At the r2SCAN level, CaPdPt3B (P6/mmm) (remark: metallic, and in good metals electrons carry most of the heat) shows a bulk over shear modulus of 2.71, a longitudinal sound speed of 4.43 km/s, a transverse sound speed of 2.20 km/s, a mean sound speed of 2.47 km/s, a Debye temperature of 291 K and a minimum lattice thermal conductivity of 0.77 W/(m K).
According to r²SCAN+rVV10, Ba(OH)2·H2O (No. 26) has a hole density of states mass of 6.1 m_e, an effective density of valence states at 300 K of 3.8e+20 per cm³ and a distance to the next valence band of 0.02 eV.
Experimentally, Hg3Te2Br2 (I213) has a band gap of 2.7 eV (cubic). At the HSE06 level, Hg3Te2Br2 (No. 199) shows a computed least direct gap of 2.66 eV, a computed band gap with spin-orbit coupling of 2.47 eV and a computed least direct gap with spin-orbit coupling of 2.51 eV.
At the r2SCAN level, RbNp(AsO4)2 (No. 148) shows a nearest neighbours (As–O) of 1.63 Å, a nearest neighbours (Np–O) of 2.14 Å and a nearest neighbours (Rb–O) of 3.13 Å.
According to r2SCAN, KMo3S3 (No. 176) has a field gradient Vzz (K) of 0.57 ×10²¹ V/m², a field gradient's asymmetry (K) of 0.00, a quadrupole coupling size (K) of 0.829 MHz, a highest NQR line (K) of 0.414 MHz, a field gradient Vzz (Mo) of 6.77 ×10²¹ V/m² and a field gradient's asymmetry (Mo) of 0.80.
At the r2SCAN level, Ni2Pt9In (No. 123) shows a mean Bader basin volume (Ni) of 9.9 Å³, a mean Bader basin volume (Pt) of 16.3 Å³ and a mean Bader basin volume (In) of 12.5 Å³.
According to r2SCAN, Ca2Ga2Al (C2/m) has a permittivity at 633 nm (ε1) of -0.67 and a permittivity at 633 nm (ε2) of 20.
At the r²SCAN+rVV10 level, C5H8N4O6 (P-1) shows a bulk over shear modulus of 2.83, a longitudinal sound speed of 4.19 km/s, a transverse sound speed of 2.05 km/s, a mean sound speed of 2.30 km/s, a Debye temperature of 330 K and a minimum lattice thermal conductivity of 1.1 W/(m K).